Computed values

Task: estimate the r²SCAN+rVV10 with HSE06 band edges result for orthorhombic SrHfO3(001) covered by hexagonal MgB2(10-10) (remark: this method failed a lab check: a barrier's change between two metals on one substrate).
Answer: electron barrier 1.70 eV and hole barrier 4.04 eV

Q: What does r²SCAN+rVV10 with HSE06 band edges give for I4/mmm MoSi2(001) on F-43m BN(100) (remark: this method failed a lab check: a barrier's change between two metals on one substrate)?
A: The electron barrier is 3.34 eV and the hole barrier is 2.45 eV.